Simulation summary

Within harmonic transition-state theory on RPBE//rev-vdW-DF2, H transfer from adsorbed CH3CH2OH to adsorbed acac, giving Hacac* + CH3CH2O*, on Pt(111) (Hacac: acetylacetone (enol), acac: acetylacetonate) is found to have a log10 of the forward rate constant in site⁻¹ s⁻¹ at 200 °C and unit coverages of 6.6, a log10 of the forward rate constant in site⁻¹ s⁻¹ at 300 °C and unit coverages of 7.6, a log10 of the forward rate constant in site⁻¹ s⁻¹ at 400 °C and unit coverages of 8.3 and a log10 of the site-normalized backward rate constant in s⁻¹ at unit coverages, 300 °C of 13.1.
Within r2SCAN + T-matrix and Boltzmann transport, a vacant O lattice site in GaInZnO4 (R3m) (ordered crystal model, O site in a 1 Zn/3 In coordination shell, defect charge q = +2, N_def = 1×10^20 cm^-3, phonon-electron scattering omitted) (remark: this method missed its lab check on dopants that give free carriers; the defect's scattering is probably a little low; the real, disordered material conducts heat much less well; a lower structure may have been missed; this charge state may not be the stable one) is found to have a lattice contribution to the thermal conductivity in the c direction at 300 K of 14.7 W/mK.
a bilayer of α-In2Se3-type In2S3 (fourfold side down) on α-In2Se3-type In2S3 (fourfold side up) sliding from AcBbA BcCaB to AcBbA CaAbC stacking (at -2% biaxial strain, sites lettered from the bottom, anions in capitals) was studied in DFT-LDA (remark: not checked against measurements; a layer's own planes slip at some shifts, so it may keep its form only by symmetry; the LDA lacks long-range dispersion), where its energy per unit area required to separate the layers equals 9.05 meV Å⁻².
Within r2SCAN ΔSCF on r2SCAN+rVV10 geometries, an F atom (in F5Mo; bonded to Mo; one of 2 alike) of reacted MoF6 (split into F5MoO (with O from the slab, on In) and F (on In)) on bixbyite In2O3 exposing an adsorbate-free (111) plane (surface concentration Γ = 0.56 nm⁻²) (remark: its lab check passed, but had no case like this; other products may be lower; less sure, as electrons probably drifted into a level that the hole pulls down) is found to have a F 1s binding energy (referenced to the vacuum level of the adsorbate-free surface, calibrated to one measured line) of 691.17 eV.
a freestanding HfO2 membrane with (011) faces and 8 cation layers, derived from the polar oIII polymorph (Pca2_1) (polar direction c, 3 O → 2 N exchanges at a density of 1 per 37 Å² on each side) was studied in r2SCAN+rVV10 (remark: not checked against measurements; includes the effect of the field from its faces' net charge; the bare film is only metastable), where its ΔE_rxn for the bare film reacting with NH3 to release H2O, per 3 O exchanged for 2 N (negative = exothermic) equals 4.245 eV.
a free-standing fluorite (Fm-3m) CeO2(111) slab with 5 cation layers (per face and per 51 Å² cell: 3 O exchanged, each for 2 F) was studied in r2SCAN+rVV10 (remark: not checked against measurements), where its separation of cation layers 1 and 2 (layer 1 outermost, mean of the two faces) equals 3.149 Å and its separation of cation layers 2 and 3 (layer 1 outermost, mean of the two faces) equals 3.136 Å.
Within r²SCAN, a pair made of a P-for-Si substitution and a Ti-for-Hf substitution (P_Si–Ti_Hf) in hafnon (HfSiO4) (charge -1, Cs symmetry, atom: the defect's P, with 4 O as neighbours) is found to have an Einstein frequency along the stiffest axis (all other atoms fixed) of 789 1/cm, a ν̃_E (intermediate-stiffness axis, all other atoms fixed) of 770 1/cm and a lowest vibrational wavenumber from the single-atom partial Hessian (all other atoms frozen) of 665 1/cm.
Rh(CH3O)Cl2 + CH3OH → Rh(CH3O)2Cl + HCl (gas-phase protonolysis) was studied in ωB97X-D3(BJ), where its entropy of reaction at 298 K and 1 bar equals -26.2 J/(mol K) and its reaction zero-point energy change ΔE_ZPE equals -9.5 kJ mol⁻¹.